First-principles data

- Ga4AsSb3 in Cmmm, on the lattice of In4AsSb3: DFT (r2SCAN) N(E) within ~0.2 eV of E_F 0.505 states/eV per atom
- ordered Ga0.2Sc0.6Al0.2N in R3m: MACE-MPA-0 (machine-learned potential) V/N 10.5 Å3/atom
- Sr3ZrTi2O9 in Cmmm, -1.5% biaxial strain in the (001) plane: DFT (LDA) electron effective mass m* 0.57 m0
- In2AlP3 in I-4m2: DFT (LDA) elastic stiffness coefficient c33 105.3 GPa, elastic stiffness coefficient c44 49.36 GPa, Hill-averaged Poisson ratio 0.285, Vickers hardness predicted by an empirical model 5.690 GPa, longitudinal wave speed c_L in a polycrystal 5.499 km s⁻¹, transverse acoustic velocity v_T in polycrystalline form 3.017 km s⁻¹
- CsCl-type AuLi in Pm-3m: DFT (PBE) V/N 15.3 Å3/atom
- V2H in C222: PET-MAD-S 1.6 (machine-learned potential) (remark: without LO-TO splitting) maximum zone-center phonon frequency (no LO-TO splitting) 1479 cm^-1
- Fe5CoNi4 in P2/m, +1% biaxial strain in the (001) plane: DFT (PBEsol) computed bandgap 0.00 eV
- ordered In0.25Ga0.25Al0.5P in R3m: DFT (PBEsol) m_h* (harmonic average over directions) 0.346 m0